Simulation summary

Calculations on Zr$_{3}$NbAl$_{2}$C$_{2}$ [P3m1, trigonal] (-1% biaxial strain in the (0001) plane) with PBEsol+DMFT yield a largest lasting moment of a d shell in the paramagnet of 0.049 μB, a largest instantaneous moment of a d shell of 1.694 μB and a mass enhancement of the quasiparticles of 1.021.